DFT results

Compound  Space group  Theory  Theoretical density [g/cm3]  Mean NN distance [Å]  Lattice parameter a [Å]  Lattice parameter c [Å]  Average Pb-site bond length (3 nearest neighbors) [Å]
Ba2Zn2SiPb  P-6m2, #187  r²SCAN  5.903  2.941  4.574  9.950  2.641